PdTaBO6 (P21/c) | DFT (r2SCAN) | magnetic moment per atom: 0.0 μB/atom
NiZr2O5 (C2/c) | r2SCAN+U | magnetic moment per atom: 0.0 μB/atom
tetragonal SrTmCuFeO<sub>5</sub> (#99) | r2SCAN+U (remark: 4f moments left out) | magnetic moment per atom: 0.0 μB/atom
monoclinic Y<sub>2</sub>(BF<sub>4</sub>)F<sub>5</sub> (#11) | r2SCAN+rVV10 | magnetic moment per atom: 0.0 μB/atom
Ti2MoN4 (Cmcm) | DFT (r2SCAN) | magnetic moment per atom: 0.0 μB/atom
RhV2O5 (C2/c) | r2SCAN+U | magnetic moment per atom: 0.4 μB/atom
rhombohedral ScVAsSe<sub>2</sub> (#160) | r2SCAN+rVV10 (remark: the magnetic order is undecided) | magnetic moment per atom: 0.0 μB/atom
Nb7Fe6B8 (P6/m) | DFT (r2SCAN) | magnetic moment per atom: 0.0 μB/atom
triclinic PbAlF<sub>7</sub> (#2) | DFT (r2SCAN) | magnetic moment per atom: 0.0 μB/atom
Sm4SeS3 (C2/m) | DFT (r2SCAN) (remark: 4f moments left out) | magnetic moment per atom: 0.0 μB/atom
ZrV2O5 (C2/c) | r2SCAN+U | magnetic moment per atom: 0.0 μB/atom
hexagonal Y<sub>2</sub>PdGe<sub>3</sub> (#191) | DFT (r2SCAN) | magnetic moment per atom: 0.0 μB/atom
monoclinic KFeCrV<sub>2</sub>O<sub>8</sub>(OH) (#11) | DFT (r2SCAN) (remark: the magnetic order is undecided) | magnetic moment per atom: 0.1 μB/atom
alpha-SnSe | r2SCAN+rVV10 | magnetic moment per atom: 0.0 μB/atom
MnInAl2 (P42/mnm) | DFT (r2SCAN) | magnetic moment per atom: 0.0 μB/atom
BaMn3FeF11 (R3c) | hybrid DFT (HSE06) | magnetic moment per atom: 0.6 μB/atom